Computed values

Q: What does r2SCAN give for substitutional Fe on the Ga site at the Ga-core 30° Shockley partial in cubic As1 Ga1 [F$\bar{4}$3m] (Burgers vector 1/6⟨112⟩, line along ⟨110⟩, glide plane (111), core structure: glide set, with its core atoms paired along the line, one defect per 16.0 Å of line) (remark: not checked against measurements)?
A: The transition level above the bulk valence band (0/-1, in the bulk) is 0.48 eV.

Task: estimate the r2SCAN result for substitutional Ni on the Si site at the interstitial-type Frank partial dislocation in cubic Si [Fd$\bar{3}$m] (Burgers vector 1/3⟨111⟩, line along ⟨110⟩, fault plane (111), core structure: 5/7 ring, with every atom fourfold, one defect per 15.4 Å of line) (remark: not checked against measurements).
Answer: transition level above the bulk valence band (+1/0, in the bulk) 0.09 eV and transition level above the bulk valence band (0/-1, in the bulk) 0.42 eV

Task: estimate the r2SCAN result for Cr on Ga's site at the threading screw (c-type) dislocation in GaN [P63mc] (Burgers vector [0001], line along [0001], lowest core structure found, one defect per 10.4 Å of line) (remark: not checked against measurements; an electronic state is unsure).
Answer: transition level above the bulk valence band (+1/0, at the core) 1.51 eV and transition level above the bulk valence band (+1/0, in the bulk) 1.82 eV

Task: estimate the r2SCAN result for boron replacing silicon at the carbon-core 30° Shockley partial basal dislocation in hexagonal C1 Si1 [P6$_3$mc] (4H polytype, Burgers vector 1/3⟨1-100⟩, line along ⟨11-20⟩, glide plane (0001), core structure: glide set, with its core atoms paired along the line, one defect per 12.3 Å of line) (remark: not checked against measurements).
Answer: transition level above the bulk valence band (0/-1, in the bulk) 0.12 eV

Task: estimate the r2SCAN result for Si substituting for In at the P core of a 30° Shockley partial in cubic In1 P1 [F$\bar{4}$3m] (Burgers vector 1/6⟨112⟩, line along ⟨110⟩, glide plane (111), core structure: glide set, with its core atoms paired along the line, one defect per 16.7 Å of line) (remark: not checked against measurements; includes the potential of a charged line, which depends on the cell).
Answer: transition level above the bulk valence band (+1/-1, at the core) 0.75 eV

Q: What does r2SCAN give for magnesium on the aluminum sublattice at a threading mixed dislocation with b = 1/3⟨11-23⟩ in hexagonal Al1 N1 [P6$_3$mc] (1/3⟨11-23⟩(1$\bar{1}$00) slip system, dislocation line along [0001], lowest-energy core configuration found, 1 defect per 10.0 Å of dislocation length) (remark: not checked against measurements)?
A: The transition level above the bulk valence band (+1/-1, at the core) is 1.34 eV and the transition level above the bulk valence band (0/-1, in the bulk) is 0.30 eV.

Q: What does HSE06 on r²SCAN geometries give for O on C's site at the 90° Shockley partial in C [Fd-3m] (Burgers vector 1/6⟨112⟩, line along ⟨110⟩, glide plane (111), core structure: glide set, with the double-period reconstruction, one defect per 10.1 Å of line) (remark: not checked against measurements)?
A: The transition level above the bulk valence band (0/-1, in the bulk) is 4.11 eV and the transition level above the bulk valence band (-1/-2, in the bulk) is 5.13 eV.